the reactant complex of the gas-phase insertion WO2Cl2 + SiF2 → WO2(SiClF2)Cl, singlet by ωB97X-D3(BJ) -> W-Cl bond length (bond that breaks during the reaction) 2.24 Å, tungsten-chlorine bond order from Mayer analysis for the bond that the reaction breaks 1.18, W–Si distance (bond formed in the reaction) 3.06 Å, Mayer bond order of the W–Si bond formed in the reaction 0.12, Si–Cl distance (bond formed in the reaction) 4.03 Å, Mayer bond order of the Si–Cl bond formed in the reaction 0.00